Computed values

4H-CSi, N_i-Si_C associate, 4H polytype, charge +1, C1 symmetry, local vibrational mode: the 2nd highest of 5, in a phonon gap by DFT (r2SCAN) (remark: its lab check passed, but had no case like this) -> ²⁸Si→³⁰Si isotope shift of the harmonic frequency for the defect's Si atom -2.4 cm⁻¹, harmonic wavenumber shift on replacing ¹²C with ¹³C at a neighboring site 2.10 Å from the defect Si atom -5.0 cm⁻¹
2H-MoS2 (P6_3/mmc), W_Mo-C_S associate, 2H polytype, at the measured lattice, charge 0, Cs symmetry, local vibrational mode: the 2nd highest of 3 by DFT (r2SCAN) -> harmonic isotope shift ν(¹³C) − ν(¹²C) for substitution of the defect C atom -22.5 cm⁻¹